First-principles data

Within LAK on r2SCAN geometries, an In atom (bonded to 6 O at 2.11 to 2.40 Å) in indium zinc oxide (amorphous, 1 In per 2 Zn) (defect-free, quenched sample 4) (remark: such values missed their lab check, which had only other elements; a learned potential made the glass) is found to have a quadrupole coupling constant C_Q of ¹¹⁵In of -188 MHz. Ge on Ga's site next to Mn on Ga's site in wurtzite GaN (space group P63mc) (net spin 4 μB at charge +1 and 5 μB at charge 0) was studied in HISS, where its total mass-weighted distortion ΔQ (+1/0) equals 1.30 amu^½ Å and its maximum ionic displacement between the +1 and 0 charge states equals 0.17 Å.